HSE06+D3(BJ) gives C6Al2Cl10N2S4 (P-1, no. 2) (at 1 GPa) a computed smallest direct gap of 1.489 eV and a mh* (harmonic average over directions) of 3.449 m_e. r2SCAN predicts that MoCo4Al5 (P4/mmm, no. 123) has a compression modulus of 195 GPa.